[r²SCAN] Sc2Sr3O5Te (P4/mmm, no. 123): electron mass m* in the basal (ab) plane = 0.70 mₑ, m_e* along c = 0.33 mₑ
[r²SCAN] Ba2P6O17 (P21, no. 4): effective mass of electrons along the crystallographic b axis = 0.52 mₑ, effective mass m_n* for electrons 13° away from the a axis = 0.53 mₑ, m_e* (13° from c*) = 0.54 mₑ
[r2SCAN+rVV10] LiAlH4 (I41/a): electron mass m* in the basal (ab) plane = 0.40 mₑ, m_e* along c = 2.5 mₑ
[r²SCAN] ScY2SbO7 (Imma, no. 74): m_e* along c = 0.57 mₑ, electron mass parallel to the a-axis = 0.59 mₑ, effective mass of electrons along the crystallographic b axis = 0.62 mₑ
[r2SCAN+rVV10] HgCeCsTe3 (Cmcm, no. 63): electron mass parallel to the a-axis = 0.25 mₑ, m_e* along c = 0.38 mₑ, effective mass of electrons along the crystallographic b axis = 0.77 mₑ
[r2SCAN+rVV10] AgK2AsBr6 (R-3, no. 148): electron mass m* in the basal (ab) plane = 0.44 mₑ, m_e* along c = 0.37 mₑ
[r²SCAN] Sr6YRhB6O18 (R-3, no. 148): electron mass m* in the basal (ab) plane = 7.8 mₑ, m_e* along c = 16 mₑ
[r²SCAN] Hg2PdPuO6 (C2/m): electron effective mass at 8° from the c axis = 6.4 mₑ, effective mass of electrons along the crystallographic b axis = 6.7 mₑ, electron eff. mass (8° off the (100) normal) = 14 mₑ
[r2SCAN+rVV10] VNaRb2Se4 (Fddd, no. 70): electron mass parallel to the a-axis = 1.4 mₑ, m_e* along c = 3.2 mₑ, effective mass of electrons along the crystallographic b axis = 8.2 mₑ
[r²SCAN] Ag3InP2O8 (C2/m, no. 12): m_e* (⊥ bc) = 0.40 mₑ, m_e* along c = 0.43 mₑ, effective mass of electrons along the crystallographic b axis = 0.52 mₑ
[r²SCAN] YbBaSi4N7 (P63mc, no. 186): electron mass m* in the basal (ab) plane = 6.9 mₑ, m_e* along c = 27 mₑ
[r²SCAN] Cs2BaNp2O7 (I4/mmm): electron mass m* in the basal (ab) plane = 4.5 mₑ
[r2SCAN+rVV10] C12H14B2F8N2 (P21/c): electron mass parallel to the a-axis = 8.8 mₑ, effective mass of electrons along the crystallographic b axis = 15 mₑ
[r2SCAN+rVV10] CH3I (Pnma): m_e* along c = 0.52 mₑ, effective mass of electrons along the crystallographic b axis = 1.2 mₑ, electron mass parallel to the a-axis = 1.9 mₑ
[r²SCAN] SrBaH2F6 (C2/c, no. 15): effective mass of electrons along the crystallographic b axis = 0.50 mₑ, electron eff. mass (6° off the (100) normal) = 0.52 mₑ, electron effective mass at 6° from the c axis = 0.55 mₑ
[r2SCAN+rVV10] MnGe6Se8 (R-3, no. 148): electron mass m* in the basal (ab) plane = 1.7 mₑ, m_e* along c = 0.98 mₑ